Compound & Space group & System & Method & Remark & Formation energy E_f [eV] \\
\hline
tetragonal CrNiN2 & I-42d & neutral point defect V_Cr, 32-atom supercell, elemental reference states & r2SCAN & doubtful: it includes the strain energy of another functional's geometry & 4.78 \\
monoclinic Ga5Al2As6Sb & Cm & neutral point defect Ga_Al (next to 4 As), 42-atom supercell, elemental reference states & MACE-MPA-0 (machine-learned potential) & - & 0.28 \\
Ta2WCo9 & P4/mmm & neutral W vacancy, 48-atom cell, from the pure elements & SevenNet-0 (machine-learned potential) & - & 1.69 \\
trigonal Hf4Cr2CN5 & P-3m1 & neutral point defect C_i, 48-atom supercell, elemental reference states & r2SCAN & doubtful: it includes the strain energy of another functional's geometry & 3.95 \\